Calculated properties

PBE0 predicts that monoclinic NaICl<sub>2</sub> (space group C2/c, monoclinic) (biaxially strained by +2% in the (001) plane) has a V/N of 32.8 Å³ per atom.

HISS gives tetragonal GaNa<sub>2</sub>F<sub>5</sub> (space group P4/mmm, tetragonal) a V/N of 14.7 Å³ per atom.

r2SCAN+D3(BJ) predicts that Ba2PdO4 (space group Cmmm) has a V/N of 19.3 Å³ per atom.

PBEsol predicts that cubic WMo<sub>3</sub>O<sub>8</sub> (space group Pm-3m, cubic) has a V/N of 9.8 Å³ per atom.

r2SCAN+D3(BJ) predicts that tetragonal Al<sub>2</sub>GaPAs<sub>2</sub> (space group I-4m2, tetragonal) has a V/N of 21.8 Å³ per atom.

HSE06 predicts that orthorhombic Al<sub>3</sub>CuNi<sub>2</sub> (space group Cmmm, orthorhombic) has a V/N of 12.2 Å³ per atom.

PET-OMat-S (machine-learned potential) gives trigonal InScN<sub>2</sub> (space group P3m1, trigonal) (at 8 GPa) a V/N of 14.4 Å³ per atom.

r2SCAN gives orthorhombic ZnMg<sub>3</sub>O<sub>4</sub> (space group Cmmm, orthorhombic) (at 8 GPa) a V/N of 9.0 Å³ per atom.